Compound & Space group & System & Functional & Remark & Result \\
\hline
K2IrO4 & C2/m & neutral Ir vacancy, 28-atom cell & HSE06 & doubtful: differences from other cells or methods may come from unequal k-meshes, smearings or other settings & highest spin moment of any atom 0.950 μ_B \\
hexagonal NbTa2ZrN4 & P-6m2, no. 187 & neutral V_Nb center, periodic cell with 32 atoms & AM05 & - & DOS within ~0.4 eV of EF 0.340 states/eV per atom \\
tetragonal AlZnCu2Se4 & I-42m, no. 121 & Si_Al center, 1 in every 4 substituted & PET-MAD-S 1.6 (machine-learned potential) & - & substitution energy 1.12 eV \\
BaSrPt & P3m1 & - & r2SCAN+D3(BJ) & - & cell volume per atom 41.3 Å³ per atom \\
trigonal W5V5Ti2 & P3m1, no. 156 & Hf_V center (next to 2 Ti, 3 V and 9 W), 1 in every 15 substituted & r²SCAN & - & unit-cell parameter a 4.391 angstrom; unit-cell edge length c 10.82 angstrom; mean dopant-site bond length (CN = 14) 2.923 angstrom; ΔV/V (per-atom volumes) 1.426 % \\
tetragonal ordered In0.8Ga0.2As(100) surface & I-4, no. 82 & 19.0-Å-thick slab & r²SCAN & - & E_surf 0.90 J/m^2 \\
rhombohedral Sn4Cu2Ag(10-11) surface & R-3m, no. 166 & 7.4-Å-thick slab & SOGGA & - & vacuum work function 4.12 eV \\
GdCuO2 & - & (11-20) film, about 7 Å thick (on the ordered crystal's own axes) & HISS & - & theoretical Eg 3.78 eV \\
SrTeO4 & I41/a & neutral H interstitial, 24-atom cell, from the pure elements & r²SCAN & - & formation energy 0.36 eV \\
ordered Sb2Se0.5Te2.5 & - & neutral V_Te center (site 2 of 3) in a sheet, periodic cell with 20 atoms & PBEsol & - & theoretical largest energy gap near the Fermi level 0.254 eV; theoretical energy separation between the highest filled and lowest empty states 0.254 eV \\
tetragonal AlCu2Pt(100) surface & I-4m2, no. 119 & 7.5-Å-thick slab & HISS & - & vacuum work function 4.60 eV \\
chalcopyrite AlAgTe2 & - & Y_Ag center, 1 in every 10 substituted & r²SCAN & doubtful & M_tot per cell 1.75 μ_B; highest spin moment of any atom 0.463 μ_B \\
Pd6CuZn2 & Fmmm & (100) surface, 6.0 Å film & HSE06 & - & vacuum work function 4.87 eV \\
rhombohedral NiPt8La3 & R-3m, no. 166 & Zr_La center (20-fold site), 1 in every 12 substituted & r²SCAN & - & substitution energy 2.01 eV \\
rhombohedral Bi2SnHg(11-20) surface & R-3m, no. 166 & 8.8-Å-thick slab & r²SCAN & - & vacuum work function 4.29 eV \\
triclinic ordered AgZnIn0.5Ga0.5S3 & P1, no. 1 & - & LDA & - & mixing energy relative to AgZnGaS3 and AgZnInS3 in the Cm structure 2.050 meV per atom \\
MgPbSn4Se6 & P2/m & neutral Sn vacancy (site 2 of 2), 24-atom cell, from the pure elements & WC & doubtful: it includes the strain energy of another functional's geometry & formation energy 1.02 eV \\
rhombohedral AlInTe3 & R3m, no. 160 & Ga_Al center, 1 in every 7 substituted & rVV10 & - & DOS within ~0.4 eV of EF 0.200 states/eV per atom \\
tetragonal ordered Sn0.1Si0.9 & I-4, no. 82 & Ga_Sn center, 1 in every 4 substituted & SCAN & doubtful: it includes the strain energy of another functional's geometry & substitution energy 0.18 eV \\
Ba4PdCuZn2 & P-6m2 & (11-20) surface, 6.7 Å film & HSE06 & doubtful & DOS within ~0.2 eV of EF 0.727 states/eV per atom \\
Ga2GeO5 & Pnnm & B substituting for Ga (5-fold site), 1 in 8 & r²SCAN & doubtful: a label or description may not fit the structure that was computed & mean dopant-site bond length (CN = 5) 1.741 angstrom \\
hexagonal Sn3La5Cl & P6_3/mcm, no. 193 & neutral V_Sn center, periodic cell with 36 atoms & HISS & doubtful: the average over energy may be far from the value at the Fermi level itself, and can even change the other way & DOS within ~0.4 eV of EF 0.663 states/eV per atom \\
rhombohedral Cu4BaP2 & R-3m, no. 166 & - & PET-MAD-S 1.6 (machine-learned potential) & without LO-TO splitting & highest optical phonon frequency at Γ 272 cm^-1 \\
tetragonal Nb2Hf2CN3 & P4/mmm, no. 123 & neutral V_Nb center, periodic cell with 32 atoms & r²SCAN & - & avg. 1NN radial relaxation around the defect (+ outward, − inward) 0.035 angstrom; maximum atomic displacement in the host lattice 0.142 angstrom \\
Cs4TeHI & I4mm & (100) surface, 11.3 Å film & PBEsol & - & E_surf 0.16 J/m^2 \\
HgP2 & Pna21 & (100) surface, 19.6 Å film & GAM & doubtful: it includes the strain energy of another functional's geometry & E_surf 0.28 J/m^2 \\
monoclinic Pd6B & C2/c, no. 15 & neutral H_i center, periodic cell with 42 atoms & PBEsol & - & DOS within ~0.4 eV of EF 0.935 states/eV per atom \\
YMg2As2 & - & (11-20)-oriented film, slab thickness of about 11 Å, surface indexed in the ordered cell & HSE06 & - & theoretical Eg 0.00 eV \\
orthorhombic AlAu3Ni4 & Fmmm, no. 69 & - & PBEsol & doubtful: the average over energy may be far from the value at the Fermi level itself, and can even change the other way & DOS within ~0.4 eV of EF 0.852 states/eV per atom \\
rhombohedral Ti2Te2P & R-3m, no. 166 & atomically thin sheet, layer count 1 & r2SCAN+rVV10 & - & vacuum work function 5.05 eV \\
orthorhombic SnGe2Si4 & Imm2, no. 44 & neutral V_Sn center (next to 2 Ge and 2 Si), vs. pure elements, 28 atoms/cell & PBEsol & - & formation energy 2.42 eV \\
LiTi3O6 & R3 & - & LDA & - & DOS within ~0.4 eV of EF 0.480 states/eV per atom; highest spin moment of any atom 0.009 μ_B \\